Simulation summary

compound & case & theory & remark & result \\
\hline
loss of H⁺ and H$_2$O from [Te(OH)$_3$(H$_2$O)$_2$]⁺ to give [TeO(OH)$_2$(H$_2$O)] in water & - & LC-ωPBE-D3(BJ)/SMD//B3LYP-D4 with no outer waters and a literature proton hydration energy & the same calculation in ωB97M-V/SMD missed its lab check; the method's mean absolute error on like measurements is 4.1 log units & negative base-10 logarithm of the acid dissociation constant at 25 °C 1.9 \\
reaction [Al(OH)$_2$(H$_2$O)$_3$]⁺(aq) ⇌ [Al(OH)$_3$(H$_2$O)$_2$](aq) + H⁺(aq) & - & DLPNO-CCSD(T)/CBS//B3LYP-D4 plus ωB97M-V/SMD solvation with no outer waters and a literature proton hydration energy & the same calculation in ωB97M-V/SMD missed its lab check; the method's mean absolute error on like measurements is 4.4 log units & negative base-10 logarithm of the acid dissociation constant at 25 °C 2.6 \\
formation of the [TiOCl$_2$(OH)(H$_2$O)$_2$]⁻ anion by H⁺ release from aqueous [TiOCl$_2$(H$_2$O)$_3$] & - & ωB97M-V/SMD//B3LYP-D4 with no outer waters and a literature proton hydration energy & this method missed its lab check; the method's mean absolute error on like measurements is 4.1 log units; a structure keeps a stray imaginary mode & negative base-10 logarithm of the acid dissociation constant at 25 °C 0.9; ΔG° of reaction at 25 °C 5.3 kJ mol⁻¹ \\
acid–base equilibrium [Co(HO$_2$)(H$_2$O)$_5$]²⁺ ⇌ H⁺ + [Co(O$_2$)(H$_2$O)$_5$]⁺ in aqueous medium & ligand, in any protonation state: peroxide & ωB97M-V/C-PCM//B3LYP-D4 with no outer waters and a literature proton hydration energy & the same calculation in ωB97M-V/SMD missed its lab check; a ligand is largely a radical, so the oxidation state is only formal & negative base-10 logarithm of the acid dissociation constant at 25 °C -7.9 \\